Computed values

| crystal | case | functional | ⁷⁵As NQCC [MHz] | local spin population from Voronoi analysis [electrons] |
|---|---|---|---|---|
| cubic GaAs | Ga-site Na (Na<sub>Ga</sub>), charge -1, spin 1/2, about C3v symmetry, nucleus: As with 4 Ga at 2.45 to 2.46 Å, 3.59 Å from the atom with the most spin, mean of 3 alike | DD-PBE0 on HSE06 geometries | 6.53 | 0.048 |